compound	symmetry	theory	result
ordered BaZn2Ga1.5Al0.5	P-4m2, No. 115	r2SCAN meta-GGA	mean Bader charge (Ba) 1.20 e; mean Bader charge (Zn) -0.39 e; mean Bader charge (Ga) -0.43 e; mean Bader charge (Al) 0.44 e
ordered Hg0.5Zn0.5Se	Cm, No. 8	r²SCAN+SOC	valence split off energy 0.30 eV; valence spin splitting 0.00 meV; valence spin splitting coefficient α 0.26 eV Å; conduction spin splitting 0.00 meV; conduction spin splitting coefficient α 0.12 eV Å
Ge2Se3Sn	P2_1/m, No. 11	r²SCAN+rVV10 shifted to the HSE06 gap	refractive index at 589 nm (along b) 4.92; refractive index at 589 nm (at 17° from c) 3.85; refractive index at 589 nm (at 24° from a) 4.05
O2PtRb3	Pnnm, No. 58	r²SCAN+rVV10	largest spin moment within a sphere 0.40 μB; best other order less best altermagnet -0.7 meV per magnetic atom